Compound & Space group & System & Functional & a [angstrom] & c [angstrom] & Average distance from the dopant site to its 12 nearest neighbors [angstrom] & Relative change in mean atomic volume [%] \\
\hline
CoPdNi$_{2}$ & P4/mmm & Zn atom occupying a Co lattice site (Zn$_{\mathrm{Co}}$), substituted fraction x = 1/8 & DFT (r2SCAN) & 2.592 & 7.047 & 2.523 & 0.631 \\